P-3m1 CaO2H2(0001)/P-3m1 CaMg2N2(0001) / r2SCAN+rVV10 with HSE06 band edges / valence band offset (film relative to the substrate): -2.92 eV / conduction band offset (film relative to the substrate): -0.0797 eV
Fm-3m K2O(110) on P-43m Cu3NbSe4(110) / r2SCAN+rVV10 with HSE06 band edges / valence band offset (film relative to the substrate): 1.06 eV / conduction band offset (film relative to the substrate): 2.12 eV
I4/mcm RbN3(001)/F-43m CdSe(100) / r2SCAN+rVV10 with HSE06 band edges / valence band offset (film relative to the substrate): -0.678 eV / conduction band offset (film relative to the substrate): 3.49 eV
Fd-3m ZnGa2O4(100)/Pm-3m SrZrO3(100) / r2SCAN+rVV10 with HSE06 band edges / valence band offset (film relative to the substrate): -1.69 eV / conduction band offset (film relative to the substrate): -2.12 eV
R-3m Ba3P2O8(0001)/P-4m2 AlInP2(100) [zincblende (110)] / r2SCAN+rVV10 with HSE06 band edges / valence band offset (film relative to the substrate): -0.384 eV / conduction band offset (film relative to the substrate): 4.49 eV
P63/mmc BN(0001)/Imma Zn2SnO4(001) [spinel (100)] / r2SCAN+rVV10 with HSE06 band edges / valence band offset (film relative to the substrate): 0.572 eV / conduction band offset (film relative to the substrate): 3.27 eV
P21/c Ba3P14(010)/P42/mnm SnO2(110) / r2SCAN+rVV10 with HSE06 band edges / valence band offset (film relative to the substrate): 2.04 eV / conduction band offset (film relative to the substrate): 1.62 eV
Fm-3m NaCl(100)/Pnma YCuS2(100) / r2SCAN+rVV10 with HSE06 band edges / valence band offset (film relative to the substrate): -2.75 eV / conduction band offset (film relative to the substrate): 1.28 eV
Fm-3m Li2O(111) on P-3m1 MgAl2C2(0001) / r2SCAN+rVV10 with HSE06 band edges / valence band offset (film relative to the substrate): -4.76 eV / conduction band offset (film relative to the substrate): -0.616 eV
Fm-3m CaS(100)/Immm Na2PtO2(001) / r2SCAN+rVV10 with HSE06 band edges / valence band offset (film relative to the substrate): -0.753 eV / conduction band offset (film relative to the substrate): -0.546 eV
Fm-3m CeO2(110) on I-42d CuGaSe2(110) / r2SCAN+rVV10 with HSE06 band edges / valence band offset (film relative to the substrate): -2.24 eV / conduction band offset (film relative to the substrate): -0.122 eV
Fd-3m La2Hf2O7(110)/I-42d CuInS2(110) / r2SCAN+rVV10 with HSE06 band edges / valence band offset (film relative to the substrate): -2.70 eV / conduction band offset (film relative to the substrate): 2.02 eV
F-43m InAs(110)/Fm-3m PbS(110), fit 3 / r2SCAN+rVV10 with HSE06 band edges / valence band offset (film relative to the substrate): 0.175 eV / conduction band offset (film relative to the substrate): 0.0224 eV
Fm-3m GeTe(100)/Fm-3m CaS(100) / r2SCAN+rVV10 with HSE06 band edges / valence band offset (film relative to the substrate): 2.35 eV / conduction band offset (film relative to the substrate): -0.767 eV
P42/nmc ZrO2(101)/P63/mmc MoTe2(0001) / r2SCAN+rVV10 with HSE06 band edges / valence band offset (film relative to the substrate): -2.77 eV / conduction band offset (film relative to the substrate): 1.71 eV
P-3m1 Nd2O3(0001)/Fm-3m NaCl(100) / r2SCAN+rVV10 with HSE06 band edges (remark: 4f levels left out) / valence band offset (film relative to the substrate): 1.08 eV / conduction band offset (film relative to the substrate): -0.333 eV
Fm-3m MgO(100)/Cmce Ba2PdF6(100), fit 2 / r2SCAN+rVV10 with HSE06 band edges / valence band offset (film relative to the substrate): 1.50 eV / conduction band offset (film relative to the substrate): 4.16 eV
Pnma SnS(100) on I-42d MgSiAs2(100) / r2SCAN+rVV10 with HSE06 band edges / valence band offset (film relative to the substrate): -0.476 eV / conduction band offset (film relative to the substrate): -1.00 eV
Fd-3m Si(100)/P63mc ZnO(11-20) / r2SCAN+rVV10 with HSE06 band edges / valence band offset (film relative to the substrate): 2.27 eV / conduction band offset (film relative to the substrate): 0.865 eV; vs measured: the interface of ZnO with Si: valence band offset 3.37 eV (Si's edge is the higher, film, B-doped hydrogenated microcrystalline Si on Al-doped ZnO, corrected for band bending, hard X-ray photoelectron spectroscopy)
Fm-3m ScN(100)/P-3m1 CaMg2N2(0001) / r2SCAN+rVV10 with HSE06 band edges / valence band offset (film relative to the substrate): 0.127 eV / conduction band offset (film relative to the substrate): -2.26 eV
P63/mmc WSe2(0001) on C2/c SrAl4O7(110) / r2SCAN+rVV10 with HSE06 band edges / valence band offset (film relative to the substrate): 1.50 eV / conduction band offset (film relative to the substrate): -2.68 eV
Fm-3m LiF(100)/P-4m2 Ga2AsP(001) [zincblende (100)] / r2SCAN+rVV10 with HSE06 band edges / valence band offset (film relative to the substrate): -5.66 eV / conduction band offset (film relative to the substrate): 4.43 eV
Fm-3m RbF(100)/R-3m NaErS2(10-14) / r2SCAN+rVV10 with HSE06 band edges (remark: 4f levels left out) / valence band offset (film relative to the substrate): -5.02 eV / conduction band offset (film relative to the substrate): -0.418 eV
Fm-3m LiBr(100)/F-43m AlP(100) / r2SCAN+rVV10 with HSE06 band edges / valence band offset (film relative to the substrate): -2.71 eV / conduction band offset (film relative to the substrate): 1.16 eV
Fm-3m Xe(110)/I-42d AgGaTe2(110) / r2SCAN+rVV10 with HSE06 band edges / valence band offset (film relative to the substrate): -2.98 eV / conduction band offset (film relative to the substrate): 2.93 eV
P63/mmc InSe(0001)/Fm-3m HfO2(111) / r2SCAN+rVV10 with HSE06 band edges / valence band offset (film relative to the substrate): 2.06 eV / conduction band offset (film relative to the substrate): -2.25 eV
P41212 SiO2(100) on Aea2 Si2CN4(100) / r2SCAN+rVV10 with HSE06 band edges / valence band offset (film relative to the substrate): -1.62 eV / conduction band offset (film relative to the substrate): 0.162 eV
P-3m1 MgBe2N2(0001) on P43212 ZnP2(001) / r2SCAN+rVV10 with HSE06 band edges / valence band offset (film relative to the substrate): -0.731 eV / conduction band offset (film relative to the substrate): 2.57 eV
F-43m InSb(110)/Fm-3m Mg2Sn(110) / r2SCAN+rVV10 with HSE06 band edges / valence band offset (film relative to the substrate): -0.524 eV / conduction band offset (film relative to the substrate): -0.476 eV
Fm-3m NaF(100)/Pnma Sr3GeO(010) / r2SCAN+rVV10 with HSE06 band edges / valence band offset (film relative to the substrate): -6.78 eV / conduction band offset (film relative to the substrate): 1.40 eV
Fm-3m CaS(100)/F-43m ZnSe(100) / r2SCAN+rVV10 with HSE06 band edges / valence band offset (film relative to the substrate): -0.793 eV / conduction band offset (film relative to the substrate): 0.261 eV
Fm-3m LiCl(100)/I-42d AgInSe2(110) / r2SCAN+rVV10 with HSE06 band edges / valence band offset (film relative to the substrate): -2.41 eV / conduction band offset (film relative to the substrate): 4.60 eV